When In2Ga2AlP5 in Imm2 is calculated with DFT (LDA) (remark: doubtful: it includes the strain energy of another functional's geometry), the energy relative to the composition-weighted average of Ga₄AlP₅ and In₄AlP₅ in their Imm2 forms is 6.116 meV per atom.

We ran DFT-HSE06 on In₃GaAlP₅ in Cm, monoclinic (remark: doubtful: it includes the strain energy of another functional's geometry) and found that its energy relative to the composition-weighted average of Ga₄AlP₅ and In₄AlP₅ in their Imm2 forms is 7.598 meV per atom.